Calculated properties

crystal	space group	case	theory	remark	result
Hf$_{3}$PtSe$_{8}$	P-1	P-1-ordered	r2SCAN+D3(BJ)	doubtful: it includes the strain energy of another functional's geometry	ΔE relative to the C2/m configuration 26.67 meV/atom
Zr2Co3Ni	R-3m	+1.5% biaxial strain in the (10-10) plane, other dimensions held	optB88-vdW	-	DOS near E$_{F}$ (about ±0.2 eV) 1.296 states/eV per atom
TiAu$_{6}$Ag	C2/m	-	r²SCAN	-	lattice parameter along the a axis 9.111 Å; lattice constant b 4.092 Å; c-axis lattice parameter 8.309 Å; theoretical density 16.12 g/cm^3; mean nearest-neighbour distance 2.850 Å; β (conventional cell) 117.2 deg
Rb$_{2}$TlPO$_{4}$	Imm2	-	GW (G₀W₀@r2SCAN)	-	computed E$_{g}$ 5.79 eV
C$_{5}$H$_{7}$N$_{11}$O$_{6}$	P-1	under 0.5 GPa	HSE06+D3(BJ)	doubtful	effective mass of electrons 3.97 m_e
Sr2BiI	R-3m	-	TASK	-	effective mass of electrons 0.41 m_e
HfAg	P4/nmm	-	LDA	-	DOS near E$_{F}$ (about ±0.2 eV) 0.522 states/eV per atom; average Fermi velocity 5.109 10⁵ m/s
CdGeO$_{3}$ (cadmium metagermanate)	R3c	in the ZnGeO$_{3}$ lattice	GGA-PBEsol	-	absorption edge at α = 10 μm⁻¹ 4.162 eV; reflectance at 589 nm 14.30 %; refractive index at 589 nm 2.216; k at 589 nm 0.002; refractive index at 193 nm 2.295; k at 193 nm 0.802
Y$_{2}$SeO$_{6}$	I-42m	ε$_{biax}$ = -3% in the (110) plane	AM05	doubtful	m$_{h}$* (harmonic average over directions) 1.786 m_e
CaOsCoC2	I-4m2	-	WC	-	DOS near E$_{F}$ (about ±0.2 eV) 0.444 states/eV per atom
AgAl$_{3}$In$_{2}$Se$_{8}$	P-4	-	GGA-PBEsol	-	enthalpy of formation -0.62 eV atom⁻¹
Ag$_{2}$InF$_{5}$	Cmcm	ε$_{biax}$ = -1% in the (010) plane	HSE	-	computed E$_{g}$ 2.86 eV
F	C2/m	-	LDA	doubtful	m$_{h}$* (harmonic average over directions) 3.426 m_e
Na$_{2}$SiS$_{3}$	Cmc2$_{1}$	in the Ag$_{2}$SiS$_{3}$ lattice	GGA-PBEsol	-	computed minimum direct band gap 3.051 eV
Ti$_{2}$NbAl	P4/mmm	in the Ti$_{2}$MoAl lattice	r²SCAN	-	elastic modulus C$_{13}$ 111.0 GPa; elastic modulus C$_{33}$ 227.2 GPa; elastic modulus C$_{44}$ 78.17 GPa; ν$_{H}$ 0.326; aggregate compressional wave velocity V$_{P}$ 6.463 km/s; S-wave velocity of the polycrystalline material 3.287 km/s
BaLuLiTe$_{3}$	P2$_{1}$/m	-	r²SCAN	doubtful	m$_{h}$* (harmonic average over directions) 0.650 m_e